Calculated properties

Calculations on V4Nb2O9 (P3c1) (double counting: following, bands: r2scan, kelvin: 600, wavelength: 633) with r²SCAN+DMFT at 600 K with no U on the anions yield a PM-state gap in the DMFT optical-response calculation of 1.3 eV, a DMFT absorption coefficient at 633 nm of 10.9 per μm and a DMFT-calculated solar absorptivity of the insulator at a film thickness of 200 nm of 57 %.